Formula; Symmetry; System; Method; Remark; Surface energy per unit area [J m⁻²]
BaCrS2; P4/nmm; (001)-oriented surface, 9.0 Å film; DFT (PBEsol); -; 0.35
Sc2C; R-3m; (11-20)-oriented surface, 13.2 Å film; HSE06 hybrid DFT; doubtful: it includes the strain energy of another functional's geometry; 1.96
Rb2AgAuH6; I4/mmm; (100) surface, 5.8 Å film; DFT-LDA; doubtful: it includes the strain energy of another functional's geometry; 0.35
CsIF; I4/mmm; (110)-oriented surface, 6.2 Å film; HSE12; doubtful: it includes the strain energy of another functional's geometry; 0.05
YSc2Al6; P6/mmm; (10-10)-oriented surface, 20.1 Å film; r2SCAN meta-GGA; -; 1.34
CaSnN2; R-3m; (11-20)-oriented surface, 13.2 Å film; HSE06 hybrid DFT; doubtful: it includes the strain energy of another functional's geometry; 1.78
rock salt CrN; -; (001)-oriented surface, 4.1 Å film; DFT (PBEsol); not the ground state; 0.90
AuAlS2; P2/c; (010)-oriented surface, 10.6 Å film; r2SCAN meta-GGA; -; 0.24
CsBr; P6_3/mmc; (10-10)-oriented surface, 12.9 Å film; PET-OMAD-S+D3(BJ) (machine-learned potential); -; 0.26
YNi2CuGa4; R-3m; (11-20)-oriented surface, 8.1 Å film; r2SCAN meta-GGA; -; 1.27
ThCrS3; Pnma; (100) surface, 14.2 Å film; SevenNet-0 (machine-learned potential); not the ground state; 0.56
RuZnO4; P2/c; (001) surface, 5.0 Å film; DFT (PBEsol); -; 0.86